DFT results

According to r2SCAN+rVV10, the reaction PH3(g) → PH2* + H* (dissociative adsorption) at the two atoms of one dimer (bare Ge and bare Ge) on adsorbate-free Ge(001)-(2×1) strained biaxially by −3.0% in the surface plane (2.41 nm² simulation cell) has a d(P–Ge) at the TS (bond formed) of 2.35 angstrom, a d(H–Ge) at the TS (bond formed) of 1.93 angstrom, a TS bond length of the P–H bond that is cleaved of 1.65 angstrom and a lower bound on the imaginary frequency of the transition state of 891 cm-1. At the r2SCAN+rVV10 level, the reaction PH3(g) → PH2* + H* (dissociative adsorption) at the two atoms of one dimer (bare Ge and bare Ge) on clean Si(001)-2×1, with its top two layers of Ge (2.36 nm² cell) shows a d(P–Ge) at the TS (bond formed) of 2.35 angstrom, a d(H–Ge) at the TS (bond formed) of 1.92 angstrom, a TS bond length of the P–H bond that is cleaved of 1.66 angstrom and a lower bound on the imaginary frequency of the transition state of 903 cm-1.